cyclo[C(CH)CHCHCHCHCH]* + O* → cyclo[C(C)CHCHCHCHCH]* + OH* on Mo(110)
functional: r²SCAN+rVV10//rev-vdW-DF2
remark: not checked against measurements
surface reaction energy ΔE, each adsorbate in its own cell: 0.87 eV

TiI3* → TiI2* + I* on Si/Ti-terminated Ti5Si3(0001)
functional: rev-vdW-DF2
remark: this method puts whole depositions too far uphill; the program warned about an electronic state
surface reaction energy ΔE, each adsorbate in its own cell: -0.57 eV

non-crystalline HfO2 with 6.7 surface OH groups per square nanometer, reaction O-H* + Hf(MeCp)2Me(OMe) → O-Hf(MeCp)2(OMe)* + CH4 (Hf(MeCp)2Me(OMe) = methoxo(methyl)bis(methylcyclopentadienyl)hafnium) at a full inhibitor layer of aniline (bound by aniline + OH* → C6H6N* + H2O; 4.2 per nm²), less one molecule per cell,, 1.19 nm² of surface per supercell
functional: HSE06-D3(BJ)//r²SCAN+rVV10
remark: not checked against measurements; a surface atom is drawn up, over an unknown barrier; one patch of a glass that a learned potential made
reaction energy with the products still adsorbed, referenced to the separated reactants: -0.55 eV
reaction energy including product desorption, relative to the separated reactants: -0.64 eV

non-crystalline SiO2 with 4.1 surface OH groups per square nanometer, reaction O-[C3H9Si]* + Hf(OiPr)4 → O-Hf(OiPr)3* + [C3H9Si]OiPr (Hf(OiPr)4 = tetraisopropoxohafnium) at a full inhibitor layer of (dimethylamino)trimethylsilane (bound by SiMe3(NMe2) + H* → SiC3H9* + C2H7N; 2.8 per nm²), 1.45 nm² of surface per supercell
functional: HSE06-D3(BJ)//r²SCAN+rVV10
remark: not checked against measurements; one patch of a glass that a learned potential made; the slab has a lower form
reaction energy with the products still adsorbed, referenced to the separated reactants: -0.68 eV

elementary step N2H4* → NH2NH* + H* on EtCp-covered Ru(0001) (1.9 EtCp nm⁻²), slab area 1.59 × 10⁻¹⁴ cm² per cell
functional: optB88-vdW//rev-vdW-DF2
remark: not checked against measurements
surface reaction energy ΔE, each adsorbate in its own cell: -0.91 eV

reaction Al(CH3CH(CH2)CH3)* + H* → Al* + CH3CH(CH3)CH3* on Al-terminated θ-CuAl2(001)
functional: rev-vdW-DF2
remark: this method puts whole depositions too far uphill
surface reaction energy ΔE, each adsorbate in its own cell: -0.51 eV

otherwise bare AlN(11-20), reaction H* + H* → H2(g) (recombinative desorption) at two bonded surface atoms (Al-H and N-H), slab model with a 1.07 nm² lateral cell
functional: RPBE//r²SCAN+rVV10
remark: not checked against measurements
reaction energy ΔEr to the isolated products: 0.60 eV
ΔE(ads. products), pre-desorption reaction energy: 0.60 eV
E_des (product): 0.00 eV

the reaction AlF2* → AlF* + F* on Al/Ni-terminated NiAl(110)
functional: optB88-vdW//rev-vdW-DF2
remark: this method puts whole depositions too far uphill
surface reaction energy ΔE, each adsorbate in its own cell: 0.80 eV

NiO(100) at zero adsorbate coverage, etch step *OH + *OH → *O + H2O(g) (H2O forming from OH and a neighbouring OH; once the site has reacted with 2 HCl), periodic surface cell, 1.38 nm² in area
functional: r²SCAN+rVV10
remark: not checked against measurements; no Hubbard U; other bonds change too; the initial surface may have a lower form
reaction energy (to separated products), optimal site found: 1.14 eV

Cu2O(100) surface bearing 5.6 bridging OH groups per nm², representing the native oxide of copper, reaction O-H* + Ta(NMe2)5 → O-Ta(NMe2)4* + HNMe2 (Ta(NMe2)5 = pentakis(dimethylamido)tantalum), 1.43 nm² of surface per supercell
functional: rev-vdW-DF2//r²SCAN+rVV10
remark: not checked against measurements
reaction energy with the products still adsorbed, referenced to the separated reactants: -1.57 eV
reaction energy including product desorption, relative to the separated reactants: -0.81 eV
reaction energy from the separated reactants to the separated products, with the surface annealed: -1.34 eV
byproduct desorption energy, E_des: 0.76 eV

SiI2* decomposition to SiI* + I* on the Si termination of C49-TiSi2(021) in the a < c < b cell setting
functional: rev-vdW-DF2
remark: not checked against measurements; an adsorbate has partly split
surface reaction energy ΔE, each adsorbate in its own cell: -0.86 eV

β-Si3N4(0001) (F: 6.0 nm⁻², NH: 6.0 nm⁻²), etch step (*N)2SiF2 + HF(g) → (*N)SiF3 + *NH (HF breaking the Si-N back bond; once the site has reacted with 1 HF; the site also has a dative bond to *NH2), simulation box with 1.50 nm² in-plane area
functional: HSE06-D3(BJ)//r²SCAN+rVV10
remark: not checked against measurements; other bonds change too
energy of reaction (infinitely separated reactants to product): -1.49 eV
reaction energy from separated reactants to product at the most favorable site found: -1.49 eV

the reaction COOH* → CO* + OH* on N-terminated ε-TaN(10-11)
functional: rev-vdW-DF2
remark: not checked against measurements
surface reaction energy ΔE, each adsorbate in its own cell: -0.96 eV

decomposition of HCO* into CO* and H* over Ni/Si-terminated NiSi(010) (lattice constants ordered b < a < c)
functional: rev-vdW-DF2
remark: not checked against measurements
surface reaction energy ΔE, each adsorbate in its own cell: 0.34 eV

a-Si4O5N2, reaction Si-O + H2O → Si-OH + H-O of one molecule with one Si-O bond, one representative site, d(Si–O) = 1.62 Å, ∠Si–O–Si = 128°, attacked Si bound to 4 O, leaving O to 2 Si
functional: PBE0-D3(BJ) on r²SCAN+rVV10 geometries
remark: the same calculation in r2SCAN+rVV10 missed its lab check on reaction energies; a learned potential made the glass; other bonds change too
reaction energy ΔE referenced to the isolated molecule and the bare glass, negative if favorable: 0.58 eV

CH3CHNHCH3* → CH3CNHCH3* + H* step on the Ni-terminated δ-Ni2Si(100) slab (axes b < a < c)
functional: RPBE//rev-vdW-DF2
remark: not checked against measurements
surface reaction energy ΔE, each adsorbate in its own cell: 0.17 eV